Crystal, Space group, Theory, O 2p orbital occupancy per atom, "Oxygen 2p band centre (filled states only, valence band top at zero) [eV]"
trigonal Cr2UO6, P-31m, r2SCAN+U, 4.7, -3.22